{"formula": "SrAu5", "sg": "No. 191", "case": "-1.5% [0001] uniaxial strain", "xc": "PBE", "wavenumber of the lowest-lying optical phonon at the Brillouin zone centre (negative if imaginary) [cm^-1]": 42.41}
{"formula": "full-Heusler LiPd2Ge", "xc": "PBE", "wavenumber of the lowest-lying optical phonon at the Brillouin zone centre (negative if imaginary) [cm^-1]": 121.5}
{"formula": "platinum dialuminide", "sg": "No. 139", "case": "-1% equibiaxial strain in (001)", "xc": "PW91", "wavenumber of the lowest-lying optical phonon at the Brillouin zone centre (negative if imaginary) [cm^-1]": 158.9}
{"formula": "HfSSe", "case": "freestanding sheet, ε_biax = -1% in plane", "xc": "PBEsol", "wavenumber of the lowest-lying optical phonon at the Brillouin zone centre (negative if imaginary) [cm^-1]": 106.6}
{"formula": "barium aluminum tantalate", "sg": "No. 225", "xc": "LDA", "wavenumber of the lowest-lying optical phonon at the Brillouin zone centre (negative if imaginary) [cm^-1]": 143.4}
{"formula": "ordered In0.5Ga0.5Te", "sg": "No. 187", "xc": "MACE-MPA-0+D3(BJ) (machine-learned potential)", "wavenumber of the lowest-lying optical phonon at the Brillouin zone centre (negative if imaginary) [cm^-1]": 18.28}
{"formula": "platinum diselenide", "sg": "No. 164", "case": "cell parameters taken from SnSe2", "xc": "rev-vdW-DF2", "wavenumber of the lowest-lying optical phonon at the Brillouin zone centre (negative if imaginary) [cm^-1]": 161.4}
{"formula": "LiCuCl2", "sg": "Pmn21", "xc": "PBEsol", "wavenumber of the lowest-lying optical phonon at the Brillouin zone centre (negative if imaginary) [cm^-1]": 40.57, "⟨ε_∞⟩": 3.586}
{"formula": "AlGa2N3", "sg": "Imm2", "case": "+1% biaxial strain in the (001) plane", "xc": "PET-OMat-S (machine-learned potential)", "wavenumber of the lowest-lying optical phonon at the Brillouin zone centre (negative if imaginary) [cm^-1]": 175.3}
{"formula": "GeSi5", "sg": "No. 44", "case": "+1% [001] uniaxial strain", "xc": "PBEsol", "wavenumber of the lowest-lying optical phonon at the Brillouin zone centre (negative if imaginary) [cm^-1]": 112.3}
{"formula": "ZrGeO4", "sg": "Cmmm", "xc": "PBE", "wavenumber of the lowest-lying optical phonon at the Brillouin zone centre (negative if imaginary) [cm^-1]": 115.5}
{"formula": "Al3PAs2", "sg": "No. 44", "xc": "MACE-MPA-0 (machine-learned potential)", "wavenumber of the lowest-lying optical phonon at the Brillouin zone centre (negative if imaginary) [cm^-1]": 103.4}
{"formula": "Y2PF3", "sg": "No. 65", "case": "at 4 gigapascals", "xc": "PET-MAD-S 1.6 (machine-learned potential)", "wavenumber of the lowest-lying optical phonon at the Brillouin zone centre (negative if imaginary) [cm^-1]": -62.82}
{"formula": "ordered ZnS0.5Se0.5", "sg": "No. 115", "case": "+2.4% equibiaxial strain in (110)", "xc": "Stillinger-Weber (force field)", "wavenumber of the lowest-lying optical phonon at the Brillouin zone centre (negative if imaginary) [cm^-1]": 137.2}
{"formula": "CsCl-type CsBr", "sg": "Pm-3m", "case": "+2.4% biaxial strain in the (110) plane", "xc": "LDA", "wavenumber of the lowest-lying optical phonon at the Brillouin zone centre (negative if imaginary) [cm^-1]": 66.27}
{"formula": "FeIr6Pd", "sg": "P4/mmm", "xc": "MACE-MPA-0 (machine-learned potential)", "wavenumber of the lowest-lying optical phonon at the Brillouin zone centre (negative if imaginary) [cm^-1]": 92.76}
{"formula": "Al2InN3", "sg": "No. 36", "case": "+3% equibiaxial strain in (001)", "xc": "PBE", "wavenumber of the lowest-lying optical phonon at the Brillouin zone centre (negative if imaginary) [cm^-1]": 125.8}
{"formula": "Al8C3Sn3", "sg": "C2/m", "xc": "PET-OMat-S (machine-learned potential)", "wavenumber of the lowest-lying optical phonon at the Brillouin zone centre (negative if imaginary) [cm^-1]": -284.1}
{"formula": "ordered Sc0.5Al0.5N", "sg": "No. 156", "case": "at 15 gigapascals", "xc": "r²SCAN", "wavenumber of the lowest-lying optical phonon at the Brillouin zone centre (negative if imaginary) [cm^-1]": 119.1, "⟨ε_∞⟩": 5.606, "orientationally averaged refractive index in the long-wavelength limit": 2.368, "extraordinary minus ordinary refractive index": 0.101}
{"formula": "InAlN2", "sg": "P3m1", "case": "+0.5% uniaxial strain along [0001]", "xc": "PBEsol", "wavenumber of the lowest-lying optical phonon at the Brillouin zone centre (negative if imaginary) [cm^-1]": 142.4}
{"formula": "ordered In0.5Ga0.5As", "sg": "No. 156", "case": "biaxially strained by +1.5% in the (11-20) plane, cell otherwise fixed", "xc": "PBEsol", "wavenumber of the lowest-lying optical phonon at the Brillouin zone centre (negative if imaginary) [cm^-1]": 47.10}
{"formula": "PbSiGe2", "sg": "No. 156", "xc": "PET-OMAD-S (machine-learned potential)", "wavenumber of the lowest-lying optical phonon at the Brillouin zone centre (negative if imaginary) [cm^-1]": 20.70}
{"formula": "anatase titania", "case": "-1% [001] uniaxial strain", "xc": "LDA", "wavenumber of the lowest-lying optical phonon at the Brillouin zone centre (negative if imaginary) [cm^-1]": 156.3}
{"formula": "AuBSi", "sg": "No. 194", "xc": "MACE-MPA-0 (machine-learned potential)", "remark": "doubtful: it relaxed to a cell whose proportions differ from the given one's by over 8%", "wavenumber of the lowest-lying optical phonon at the Brillouin zone centre (negative if imaginary) [cm^-1]": -173.8}
{"formula": "ordered In0.5Ga0.5Sb", "sg": "No. 156", "case": "biaxially strained by -3% in the (10-10) plane, cell otherwise fixed", "xc": "PET-MAD-S 1.6 (machine-learned potential)", "wavenumber of the lowest-lying optical phonon at the Brillouin zone centre (negative if imaginary) [cm^-1]": 34.89}
{"formula": "Ca2TiSnO6", "sg": "No. 225", "xc": "rigid-ion Morse (force field)", "wavenumber of the lowest-lying optical phonon at the Brillouin zone centre (negative if imaginary) [cm^-1]": -190.2}
{"formula": "NbAg5Sn2", "sg": "No. 25", "xc": "MACE-MPA-0 (machine-learned potential)", "wavenumber of the lowest-lying optical phonon at the Brillouin zone centre (negative if imaginary) [cm^-1]": 35.23}
{"formula": "lead difluoride", "sg": "No. 92", "experiment": "PbF2 (fluorite, Fm-3m): electronic permittivity = 2.9 (approximate value); PbF2 (phase not stated): refractive index = 1.7593 (at 650 nm)", "xc": "PBEsol", "wavenumber of the lowest-lying optical phonon at the Brillouin zone centre (negative if imaginary) [cm^-1]": 35.56, "⟨ε_∞⟩": 3.443, "orientationally averaged refractive index in the long-wavelength limit": 1.855, "extraordinary minus ordinary refractive index": 0.036}
{"formula": "InAlMgO4", "sg": "No. 160", "xc": "SevenNet-0 (machine-learned potential)", "wavenumber of the lowest-lying optical phonon at the Brillouin zone centre (negative if imaginary) [cm^-1]": 111.4}
{"formula": "Cs2CuInI6", "sg": "No. 225", "case": "at 2 gigapascals", "xc": "r²SCAN", "wavenumber of the lowest-lying optical phonon at the Brillouin zone centre (negative if imaginary) [cm^-1]": -44.46}
{"formula": "rutile stannic oxide", "sg": "No. 136", "case": "+2% equibiaxial strain in (001)", "xc": "LDA", "remark": "doubtful", "wavenumber of the lowest-lying optical phonon at the Brillouin zone centre (negative if imaginary) [cm^-1]": 121.4}
{"formula": "ScPdC2", "sg": "P4/nmm", "xc": "PET-OMat-S (machine-learned potential)", "wavenumber of the lowest-lying optical phonon at the Brillouin zone centre (negative if imaginary) [cm^-1]": -122.9}